Simulation summary

4H-CSi (space group P6_3mc), N_C–Si_C complex, 4H polytype, charge +1, on the C site with 4 Si at 1.89 Å and the C site with 4 Si at 1.88 to 1.90 Å, atom: C with 4 Si at 1.88 to 1.91 Å, 3.0 Å from the defect by r2SCAN ΔSCF (remark: such values missed their lab check) -> C 1s binding energy shift with respect to the corresponding site in the pristine bulk 0.56 eV, C 1s BE shift referenced to the mean over C sites in the pristine host 0.59 eV, initial-state term of ΔE_B(C 1s) (defective minus perfect crystal, same site) 0.60 eV, final-state relaxation contribution to the C 1s BE shift from the perfect-lattice value at the same site -0.04 eV
Al(C2H5)2I* dissociating to Al(C2H5)2* + I* on Al/Cu-terminated η2-CuAl(001) (b < c < a) by optB88-vdW//rev-vdW-DF2 (remark: the same calculation in rev-vdW-DF2 missed its lab check; the saddle has no imaginary mode on a rigid slab) -> transition-state energy relative to the adsorbed reactant 0.39 eV, transition-state energy relative to the gas-phase reactant -1.59 eV
AlRu (space group Pm-3m), Hf_Ru, rich limits from the elemental reference phases or the onset of spontaneous vacancy formation, neglecting secondary compound phases by RPBE on r2SCAN geometries (remark: not checked against measurements) -> solution energy of Hf under Ru-rich conditions, relative to bulk Hf 0.33 eV, solution energy of Hf under Al-rich conditions, relative to bulk Hf -0.94 eV
amorphous indium-zinc oxide (2:1 In:Zn), O atom (bonded to 3 In and 1 Zn; 2.62 Å from the defect) at interstitial H (charge -1; as a hydroxyl; nearest metals Zn at 2.3 Å, Zn at 2.4 Å, Zn at 2.7 Å, In at 2.7 Å and In at 3.0 Å) by r2SCAN (remark: such values missed their lab check; a learned potential made the glass; it may ionize in a larger cell; metals trap two of the electrons, and in HSE06 such forms are almost never as stable as charge +1) -> ¹⁷O quadrupole coupling constant (C_Q) 2.42 MHz, electric field gradient asymmetry parameter 0.16
WSe2, recoiling W atom, 2H polytype, bonded to 6 Se, 150-atom cell at 0 K, at r2SCAN+rVV10's lattice, kicked about 3° off the line of one of its bonds, towards that neighbour, 3° from pointing at a bonded neighbour, 131° from the c axis, on a line that passes 0.1 Å from the Se atom 2.5 Å ahead, one trajectory after a recoil of 17.2 eV by r2SCAN molecular dynamics -> E_pot(t = 10.64 fs) − E_pot(perfect crystal) 2.57 eV, E_pot(t = 13.53 fs) − E_pot(perfect crystal) 4.11 eV, E_pot(t = 19.99 fs) − E_pot(perfect crystal) 7.22 eV, E_pot(t = 30.05 fs) − E_pot(perfect crystal) 6.35 eV, E_pot(t = 41.95 fs) − E_pot(perfect crystal) 6.68 eV, E_pot(t = 63.19 fs) − E_pot(perfect crystal) 10.44 eV
unsupported 8-cation-layer Hf0.5Zr0.5O2 (101) slab cleaved from the centrosymmetric orthorhombic Pbcn phase, 2 H2O adsorbed on each side of the slab per 41 Å² cell, Hf and Zr on alternating planes, indexed to a 4.9 × 5.7 × 5.2 Å bulk cell by r2SCAN on r2SCAN+rVV10 geometries (remark: not checked against measurements) -> bulk energy difference ΔE, parent phase minus monoclinic (P21/c) phase 107.4 meV per cation
hydroxylated α-Al2O3(0001), with 15.3 bridging OH per nm², reaction O-H* + Al2Cl6 → O-Al2Cl5* + HCl (first ligand exchange), 1.37 nm² supercell by transition-state theory on HSE06-D3(BJ)//r2SCAN+rVV10 (remark: r2SCAN+rVV10 missed its lab check on barriers; a barrierless path may exist; a higher saddle may lie on the way) -> lg(k/s⁻¹) for passage over the barrier from the adsorbed state at 100 °C -1.5, lg(k/s⁻¹) for passage over the barrier from the adsorbed state at 200 °C 1.6, lg(k/s⁻¹) for passage over the barrier from the adsorbed state at 300 °C 3.6, lg(k/s⁻¹) for passage over the barrier from the adsorbed state at 400 °C 5.1
CoSi2 (space group Fm-3m), Mo_i–Vac_Co complex, in a hole beside the vacant site by RPBE + defect scattering theory (remark: not checked against measurements) -> Δρ_0/c in the dilute limit 23.9 μΩ cm per at.%